Computed values

## Hf2Fe2BeSiH2 (space group No. 12), double counting: fixed, bands: r2scan, kelvin: 600
r²SCAN+DMFT at 600 K with a fixed double counting results
spectral weight on magnetic ions normalised to the total at the poorer edge of the DMFT energy gap, assigned 0 if there is no gap or a broad band sets it: 0.00 %

## VS (space group No. 194)
PBEsol+DMFT at 600 K results
spectral weight on magnetic ions normalised to the total at the poorer edge of the DMFT energy gap, assigned 0 if there is no gap or a broad band sets it: 88 %